Calculated properties

We ran a mean-field microkinetic model on RPBE//rev-vdW-DF2 (worse than guessing on published processes) on the (EtCp)Ir(CHD)/NH₃ thermal ALD process for Ir on Ir(100) (doses: 10 Pa for 2 s then 100 Pa for 10 s, with 5 s purges, chd: 1,3-cyclohexadiene) (remark: this model missed its lab check; the model has no sink for the precursor's carbon, so any that stays limits growth; no growth of Ir; that may be false, as this functional puts deposition too far uphill) and found that its net Ir loading per cycle at T = 100 °C is 0.00 atoms/nm², its net Ir loading per cycle at T = 200 °C is 0.00 atoms/nm², its net Ir loading per cycle at T = 300 °C is 0.00 atoms/nm² and its net Ir loading per cycle at T = 400 °C is 0.00 atoms/nm².